K2Be2AsBi (space group P-6m2, no. 187); PET-OMAD-S (machine-learned potential); E_f: -0.18 eV per atom
La2V2O9 (space group C2/m, no. 12); PBE; E_f: -2.42 eV per atom
ordered In0.5Ga0.5TeH (space group Pmm2, no. 25); PBE (remark: doubtful: it includes the strain energy of another functional's geometry); E_f: 0.18 eV per atom
VMn4Si2 (space group P42nm, no. 102); PBE; E_f: -0.25 eV per atom